PBE+U gives Cs2AuMnF6 (space group Fm-3m) an a of 8.956 Å.
GLLB-SC predicts that BeZnSeTe (space group P3m1) (+1.5% biaxial strain parallel to (0001)) has an electron effective mass of 0.26 m_e.
SCAN gives ordered Mg2Sn0.5Si0.5O4 (space group F-43m) an electron effective mass of 0.36 m_e.
r2SCAN meta-GGA gives ThCr2Si2-type LaCo2P2 (space group I4/mmm) (↑↓↑↓ spin stacking of (100) planes) a computed E_gap of 0.00 eV. As measured, LaCo2P2 (I4/mmm) has a band gap of 0 eV (a metal, no gap).
DFT (PBEsol) gives cesium auride (CsAu) (space group Pm-3m) an electron effective mass of 0.22 m_e.
HSE06@PBE gives BaSnO2 (space group P4mm) a computed direct band gap of 1.828 eV.
DFT (PBE) gives Ba2TiSnO6 (space group Pmm2) an atomic volume of 14.0 A^3/atom.
MACE-MPA-0 (machine-learned potential) predicts that Y2C2N4O (space group C2/c) (-0.5% biaxial strain parallel to (001)) has a total energy per atom referenced to zero strain of 0.428 meV per atom and an average in-plane stress (tensile positive) of -1.090 GPa.
DFT-LDA gives GeIn2Te4 (space group R-3m) a lowest ω_opt(Γ) (< 0 if imaginary) of 35.62 cm-1.
DFT (PBEsol) gives ordered Hf0.5Ti0.5N (space group Pmmn) a ρ of 10.12 g cm⁻³, a mean nearest-neighbour (NN) spacing of 2.165 Å, an a of 3.038 Å, a b-axis lattice constant of 5.258 Å, a lattice constant c of 5.227 Å and an average nearest-neighbor distance at the 6-coordinate Ti site of 2.156 Å.
r2SCAN meta-GGA gives NiCu9 (space group P-6m2) a N(E) within ~0.2 eV of E_F of 0.381 states/eV per atom, a spin polarization around the Fermi energy of -11.12 % and a largest local magnetic moment (spin contribution) of 0.308 μB.
optB88-vdW predicts that MnBi2S4 (space group R-3m) has an electron effective mass of 0.23 m_e.